Calculations on Ge$_\text{Ti}$ (q = 0) (site 2 of 2) in orthorhombic Ti$_{4}$Si$_{3}$Ge [Fmmm] (32-atom supercell, referenced to the pure elements) with GGA-PBE yield a formation energy of 1.46 eV.
With RPBE, we obtain for H$_\text{i}$ (q = 0) in tetragonal VNbO$_{4}$ [P$\bar{4}$2$_{1}$m] (24-atom supercell, referenced to the pure elements) (remark: doubtful: it includes the strain energy of another functional's geometry) a formation energy of 0.70 eV.
With MS2, we obtain for H$_\text{i}$ (q = 0) in 4H-germanium (32-atom supercell, referenced to the pure elements) (remark: doubtful: it includes the strain energy of another functional's geometry) a formation energy of 1.09 eV.
Calculations on V$_\text{Mg}$ (q = 0) in a sheet of MgI$_{2}$ (magnesium diiodide) (36-atom simulation cell, I-rich chemical potentials) with PET-OMat-S (machine-learned potential) yield a formation energy of 1.00 eV.
Calculations on a neutral Ni vacancy in half-Heusler TiNiSn [F-43m] (24-atom cell, from the pure elements) with GGA-PBE yield a formation energy of 2.16 eV.
Calculations on a neutral Al-on-Ga antisite in Cu2AlGaS4 [I-4] (32-atom cell, from the pure elements) with r²SCAN yield a formation energy of -1.05 eV.
Calculations on La$_\text{Ir}$ (q = 0) in hexagonal La$_{2}$Ir$_{2}$I [P6$_{3}$/mmc] (30-atom supercell, referenced to the pure elements) with GGA-PBE yield a formation energy of 2.59 eV.
With LDA, we obtain for V$_\text{Y}$ (q = 0) in tetragonal BiYO$_{2}$Te [I4mm] (25-atom supercell, referenced to the pure elements) a formation energy of 8.83 eV.
Calculations on V$_\text{W}$ (q = 0) in hexagonal NbW$_{2}$CN$_{2}$ [P$\bar{6}$m2] (24-atom supercell, referenced to the pure elements) with PBE+rVV10L (remark: doubtful: it includes the strain energy of another functional's geometry) yield a formation energy of 2.82 eV.
With PET-OMAD-S (machine-learned potential), we obtain for a neutral Al-on-In antisite in In2AlN3 [Imm2] (30-atom cell, from the pure elements) a formation energy of -2.67 eV.
With GGA-PBEsol, we obtain for V$_\text{Si}$ (q = 0) in β-trisilicon tetranitride (28-atom simulation cell, Si-rich chemical potentials) a formation energy of 11.92 eV.
Calculations on Al$_\text{i}$ (q = 0) in wurtzite aluminum monophosphide [P6$_{3}$mc] (36-atom simulation cell, Al-rich chemical potentials) with r²SCAN yield a formation energy of 3.83 eV.